{"compound": "monoclinic HfO₂", "space_group": "P2₁/c", "system": "pair made of Hf-site Sr and Hf-site Sn, charge -2, atom: Sr with 7 O at 2.29 to 2.49 Å, part of the defect", "method": "HSE06 ΔSCF on r²SCAN geometries", "remark": "such values missed their lab check, which had only other elements", "ΔEB(Sr 3d) relative to Sr_Hf (q = -2) [eV]": 0.12}